Crystal; Case; Functional; net Bader charge of the reacting Si atom at the saddle point [e]; net Bader charge of the reacting H atom at the saddle point [e]
silanol-terminated SiO₂(101) in the α-cristobalite structure, α_OH = 4.9 OH/nm² (single silanols only); "reaction O-SiH3* + O3 → O-SiH2(OOOH)* (oxidant's insertion; following O-H* + SiH3(NiPr2) → O-SiH3* + HNiPr2; the grafted Si is bonded to one O of the surface), 1.63 nm² simulation cell"; r2SCAN+rVV10; 2.79; -0.24